First-principles data

formula	space group	case	theory	remark	result
orthorhombic Sc₂Te	Pnma	-	r2SCAN	-	electrons outside the atoms per formula unit 0.08
trigonal W₃MoSe₄S₄	P3m1	free holes	r2SCAN + SOC	The undoped crystal's own electrons and holes change the coefficient by 10 μV/K or more up to 10¹⁹ per cm³ at 900 K, and the second set's often at heavier doping and lower temperature too. Those values hang on the gap, and on giving electrons and holes the same relaxation time. r2SCAN usually makes a gap too narrow. HSE06 gives these bands a gap of 0.95 eV	highest power factor over relaxation time (300 K) 2.5 ×10¹⁰ W/(m K² s); highest power factor over relaxation time (600 K) 9.7 ×10¹⁰ W/(m K² s); highest power factor over relaxation time (900 K) 21 ×10¹⁰ W/(m K² s)
orthorhombic Cs₂FeCrS₄	Fddd	-	r2SCAN + SOC	-	orbital moments (spins along c, Fe) 0.040 μB; orbital moments (spins along b, Fe) 0.038 μB
Cd₀.₁₀₇Mg₀.₈₉₃SiAs₂	I4̄2d	random mixed crystal	HSE06	-	calculated gap bowing 0.08 eV
junction between InGaN (12.5% In) and InAlN (18.75% In) grown on GaN(101̄0)	-	-	HSE06 + SOC	this method failed a lab check: barrier for holes	hole barrier from the first layer into the second 0.495 eV
triclinic KMg(SO₄)₂	P1̄	-	r2SCAN shifted to the HSE06 gap	-	refractive index at 589 nm 1.03
triclinic Rb₂USi₄O₁₂	P1̄	T/K = 300	r2SCAN	-	heat capacity weighted anharmonic linewidth percent of frequency 4.2
CuBC4N4	P-43m	-	GW (G0W0@r2SCAN)	-	calculated least direct gap 5.72 eV; quasiparticle weight at valence top 0.65; quasiparticle weight at conduction bottom 0.77; calculated band gap with spin-orbit coupling 5.54 eV; calculated least direct gap with spin-orbit coupling 5.64 eV
tetragonal Ir₂MnAl	P4/mmm	-	r2SCAN	-	field gradient Vzz (Ir) 3.05 ×10²¹ V/m²; field gradient's asymmetry (Ir) 0.04; quadrupole coupling size (Ir) 60.1 MHz; highest NQR line (Ir) 30.1 MHz
orthorhombic Hf₃FeNi₂	Cmmm	-	r2SCAN + SOC	-	magnetic anisotropy constant 0.46 MJ/m³; magnetic anisotropy energy 0.18 meV per magnetic atom
zinc-blende GeSi	-	point defect Wᵢ	DD-RSH-CAM	-	transition level above valence band (+1/0) 0.35 eV; transition level below conduction band (+1/0) 0.65 eV
TiN(001) on MoSi₂(001)	-	-	r2SCAN+rVV10	-	contact angle 76 degrees
monoclinic V₈Ga₃	C2/m	-	r2SCAN + SOC	-	magnetic anisotropy energy 0.012 meV per magnetic atom
Cs2KZnF6	Fm-3m	-	HSE06	-	sizes of the largest moments within atomic spheres (Zn) 0.30 μB; sizes of the largest moments within atomic spheres (F) 0.12 μB
monoclinic Pb₃ZrTi₂O₉	Cm	point defect Ti_Zr, at the allowed chemical potentials that minimize its formation energy	r2SCAN with HSE06 band edges	Its formation energy is below zero at every Fermi level, so either the crystal takes up this defect in bulk, or a competing phase that would limit it isn't listed	formation energy with Fermi level at valence band top (charge 0) -0.19 eV
tetragonal MnCo₂ZnN	P4/mmm	-	r2SCAN + SOC	-	magnetic anisotropy constant -0.95 MJ/m³; magnetic anisotropy energy -0.11 meV per magnetic atom
orthorhombic CrZn₅	Cmmm	-	r2SCAN + SOC	-	orbital moments (spins along c, Cr) -0.020 μB; orbital moments (spins along [−0.17 1 0], Cr) -0.020 μB
orthorhombic BiCuO₃	Pnma	point defect Va_Bi⁰, under bismuth-rich conditions	r2SCAN	ends as another defect, in which one Cu atom has moved into the empty site	formation energy 6.2 eV
tetragonal Ni₁₄GaSn	P4/mmm	-	r2SCAN + SOC	-	magnetic anisotropy constant 0.22 MJ/m³; magnetic anisotropy energy 0.020 meV per magnetic atom; magnetic anisotropy field 1.0 T; magnetic hardness parameter 0.98; bound on the energy product 57 kJ/m³
W3MoSe8	P-6m2	holes	HSE06 + SOC	-	Seebeck coefficient at 900 K (doping 1e+19 per cm³) 462 μV/K
orthorhombic Ga₂Al₂As₂O₉	Pbam	vanadium incorporated on the arsenic sublattice	r2SCAN with HSE06 band edges	-	unpaired electrons (charge -2) 2
hexagonal Pt₂ZrAl	P6₃/mmc	-	r2SCAN	-	field gradient Vzz (Pt) -10.8 ×10²¹ V/m²; field gradient's asymmetry (Pt) 0.00
monoclinic Co₂Ni₂Pt₃	C2/m	-	r2SCAN + SOC	-	orbital moments (spins along [0.11 0 1], Co) 0.077 μB; orbital moments (spins along [0.11 0 1], Ni) 0.035 μB; orbital moments (spins along b, Co) 0.061 μB; orbital moments (spins along b, Ni) 0.020 μB
cubic MgMnPdAu	F4̄3m	gold-197 Mössbauer spectra	r2SCAN	-	quadrupole splitting (Au) -0.33 mm/s; field gradient Vzz (Au) -3.09 ×10²¹ V/m²; field gradient's asymmetry (Au) 0.33